formula	space group	case	theory	density of electronic states g(E) within roughly 0.4 eV on either side of the Fermi level [states/eV per atom]
calcium ruthenium nickel silicide (CaRuNiSi$_{2}$)	I$\bar{4}$m2, tetragonal	$\mathrm{Zr_{Ca}}$, substituted fraction x = 1/5	PBEsol	0.450